Formula & Space group & System & Functional & Remark & Result \\
\hline
Y5O7 & C2/m & +1.5% uniaxial strain along [010] & r2SCAN+SOC & - & mean density of states in a window of roughly ±0.4 eV centred on E$_{F}$ 0.139 states/eV per atom \\
monoclinic Au$_{9}$CoAg$_{2}$ & C2/m & - & DFT-PBEsol & - & mean density of states in a window of roughly ±0.4 eV centred on E$_{F}$ 0.534 states/eV per atom; spin polarization around the Fermi energy -46.55 %; highest spin moment of any atom 1.835 μ_B \\
tetragonal PbPu$_{3}$ & P4mm & - & rMS-RPBEl & - & mean density of states in a window of roughly ±0.4 eV centred on E$_{F}$ 3.266 states/eV per atom; highest spin moment of any atom 5.387 μ_B \\
tetragonal V$_{2}$Ti$_{2}$Si$_{4}$As$_{3}$P & I4mm & - & DFT-PBEsol & - & mean density of states in a window of roughly ±0.4 eV centred on E$_{F}$ 0.350 states/eV per atom; Voigt–Reuss–Hill shear modulus 117.1 GPa; VRH Young's modulus 279.8 GPa; stiffness matrix element C11 356.1 GPa; stiffness matrix element C12 29.62 GPa; stiffness matrix element C13 69.95 GPa \\
tetragonal Nb$_{4}$O$_{5}$ & P4$_{2}$/nmc & -1.2% biaxial strain in the (100) plane & MS2 & - & mean density of states in a window of roughly ±0.4 eV centred on E$_{F}$ 0.281 states/eV per atom \\
monoclinic Zn$_{4}$La$_{4}$SiGe$_{3}$ & C2 & - & HSE12 & - & mean density of states in a window of roughly ±0.4 eV centred on E$_{F}$ 0.342 states/eV per atom \\
rhombohedral Ir$_{3}$TaO$_{8}$ & R$\bar{3}$ & - & hybrid DFT (HSE06) & - & mean density of states in a window of roughly ±0.4 eV centred on E$_{F}$ 0.257 states/eV per atom \\
orthorhombic CoTaSi & Pnma & - & DFT-PBEsol & - & mean density of states in a window of roughly ±0.4 eV centred on E$_{F}$ 0.461 states/eV per atom; Voigt–Reuss–Hill shear modulus 143.1 GPa; VRH Young's modulus 360.8 GPa; ν$_{VRH}$ 0.261; polycrystalline longitudinal sound velocity 6.213 km s⁻¹; S-wave velocity of the polycrystalline material 3.534 km s⁻¹ \\
orthorhombic CoNbGe & Pnma & +1.5% uniaxial strain along [001] & DFT-PBEsol & - & mean density of states in a window of roughly ±0.4 eV centred on E$_{F}$ 0.623 states/eV per atom; elastic strain energy 2.310 meV per atom; stress along the uniaxial loading direction (positive for tension) 3.638 GPa \\
L21 GaNi$_{2}$Fe & - & spins tetrahedral & optB86b-vdW & - & mean density of states in a window of roughly ±0.4 eV centred on E$_{F}$ 1.065 states/eV per atom; highest spin moment of any atom 2.690 μ_B; energy referenced to the calculation started from parallel spins 87.74 meV per Fe atom \\
In4Ga2N3As3 & P3m1 & +2.25% biaxial strain in the (0001) plane, other dimensions held & hybrid DFT (HSE06) & - & mean density of states in a window of roughly ±0.4 eV centred on E$_{F}$ 0.086 states/eV per atom \\
trigonal Mo$_{3}$TiS$_{2}$Se$_{4}$Te$_{2}$ & P3m1 & - & DFT (LDA) & - & mean density of states in a window of roughly ±0.4 eV centred on E$_{F}$ 0.335 states/eV per atom; highest spin moment of any atom 0.000 μ_B \\
orthorhombic VW$_{3}$Si$_{8}$ & Cmmm & - & DFT-PBEsol & - & mean density of states in a window of roughly ±0.4 eV centred on E$_{F}$ 0.243 states/eV per atom \\
monoclinic Pt$_{2}$La$_{8}$Se$_{2}$TeS$_{3}$ & C2/m & -2.25% biaxial strain in the (100) plane & MVS & - & mean density of states in a window of roughly ±0.4 eV centred on E$_{F}$ 0.570 states/eV per atom \\
Ba3CaTi4O10 & I4/mmm & on the lattice of Ba3EuTi4O10 & rMS-RPBEl & doubtful: the cells may be in different spin or electronic states, so their differences needn't come from the stated change & mean density of states in a window of roughly ±0.4 eV centred on E$_{F}$ 0.343 states/eV per atom \\
trigonal PbCoIrO$_{6}$ & P$\bar{3}$1m & - & vdW-DF-cx & - & mean density of states in a window of roughly ±0.4 eV centred on E$_{F}$ 0.685 states/eV per atom; spin polarization around the Fermi energy -15.33 %; highest spin moment of any atom 0.419 μ_B \\
orthorhombic BiAg$_{2}$SbSe$_{4}$ & Cmme & - & OFR2 & - & mean density of states in a window of roughly ±0.4 eV centred on E$_{F}$ 0.196 states/eV per atom \\
LiMnAu2 & Fm-3m & spins up-up-down-down & BEEF-vdW & - & mean density of states in a window of roughly ±0.4 eV centred on E$_{F}$ 0.492 states/eV per atom; highest spin moment of any atom 4.057 μ_B \\
U4ReOsAl6 & P-3m1 & +1.5% uniaxial strain along [0001] & DFT (LDA) & - & mean density of states in a window of roughly ±0.4 eV centred on E$_{F}$ 1.695 states/eV per atom; spin polarization around the Fermi energy 27.90 %; highest spin moment of any atom 1.504 μ_B; elastic strain energy 2.125 meV per atom; stress along the uniaxial loading direction (positive for tension) 2.771 GPa \\
orthorhombic C$_{2}$HgN$_{2}$Te$_{2}$ & Cmce & - & DFT (r2SCAN) & - & mean density of states in a window of roughly ±0.4 eV centred on E$_{F}$ 0.344 states/eV per atom \\
rhombohedral NiCo$_{4}$WSi$_{9}$ & R3m & -3.6% uniaxial strain along [1-100] & WC & - & mean density of states in a window of roughly ±0.4 eV centred on E$_{F}$ 0.340 states/eV per atom \\
CoAlGe & Pnma & - & DFT (r2SCAN) & - & mean density of states in a window of roughly ±0.4 eV centred on E$_{F}$ 0.494 states/eV per atom \\
monoclinic Sn$_{3}$VS$_{4}$Te$_{4}$ & C2 & - & DFT-PBEsol & - & mean density of states in a window of roughly ±0.4 eV centred on E$_{F}$ 0.517 states/eV per atom; spin polarization around the Fermi energy 19.01 %; highest spin moment of any atom 0.664 μ_B \\
monoclinic In$_{2}$ScSiS$_{2}$ & C2/c & - & DFT (LDA) & - & mean density of states in a window of roughly ±0.4 eV centred on E$_{F}$ 0.265 states/eV per atom \\